Computed values

r2SCAN run on Mo at the [1-10]-tilt Σ11 (113) symmetric grain boundary in fcc Rh, solute in place of Rh, solute density per area 1.19 nm⁻² (remark: the solute's site lies off the boundary plane) finished: smallest distance between an molybdenum atom and any rhodium atom = 2.49 angstrom, QTAIM (Bader) atomic charge of the Mo solute = 1.08 e, normal expansion relative to the clean grain boundary = 0.01 angstrom